DFT results

| crystal | case | functional | remark | r(Rh···P) of the scissile bond in the transition structure [Å] | magnitude of the imaginary vibrational wavenumber at the saddle point, slab kept rigid [1/cm] | net Bader charge on the adsorbate in the activated complex [e] | ZPE difference between transition state and initial state [eV] |
|---|---|---|---|---|---|---|---|
| RhCl(PF3)* → RhCl* + PF3* on Rh(111) precovered with 6.0 O atoms/nm² | 1.01 nm² surface supercell | rev-vdW-DF2 | the barrier may be too high, as the path starts above the reactants' lowest state; the layer rearranges into a higher form than its reference, and a lower one may exist; the barrier may be too low, as DFT didn't follow the whole path | 3.11 | 44 | -0.05 | -0.03 |